Simulation summary

crystal & symmetry & functional & highest NQR line (Nb) [MHz] & field gradient Vzz (O) [×10²¹ V/m²] & field gradient's asymmetry (O) & quadrupole coupling size (O) [MHz] & highest NQR line (O) [MHz] \\
\hline
cubic CaCu3Ga2Nb2O12 & Pn-3 & r2SCAN+U & 2.21 & -4.14 & 0.66 & 2.56 & 0.717 \\